baddeleyite-type hafnium oxide, arsenic substituting for hafnium, total spin moment of 0 μB in the -3 charge state and 1 μB in the -4 charge state by HSE06 (remark: one charge is never the lowest (negative U); the same atoms are lower as another defect; a lower electronic state was found; it has rearranged away from the named sites; from an extrapolated curve; such values missed their lab check) → relaxation energy (charge -4, from the geometry of charge -3) 3.38 eV
β-Si3N4 [P63/m], interstitial Si, net spin 1 μB at charge -3 and 0 μB at charge -4, in a metastable form at charge -3 by DD-r2SCAN (remark: an unsure charge correction; such values missed their lab check) → relaxation energy (charge -3, from the geometry of charge -4) 1.11 eV, Huang Rhys factor (charge -3, from the geometry of charge -4) 21, effective phonon energy (charge -3, along the -3/-4 configuration coordinate) 46 meV, relaxation energy (charge -4, from the geometry of charge -3) 1.06 eV, Huang Rhys factor (charge -4, from the geometry of charge -3) 19, effective phonon energy (charge -4, along the -3/-4 configuration coordinate) 48 meV
alpha-quartz SiO2 [P3221], interstitial Si, net spin 1 μB at charge +3 and 0 μB at charge +2 by r²SCAN (remark: one charge is never the lowest (negative U); an unsure charge correction; such values missed their lab check) → relaxation energy (charge +3, from the geometry of charge +2) 1.80 eV, Huang Rhys factor (charge +3, from the geometry of charge +2) 43, effective phonon energy (charge +3, along the +3/+2 configuration coordinate) 36 meV, relaxation energy (charge +2, from the geometry of charge +3) 1.71 eV, Huang Rhys factor (charge +2, from the geometry of charge +3) 52, effective phonon energy (charge +2, along the +3/+2 configuration coordinate) 28 meV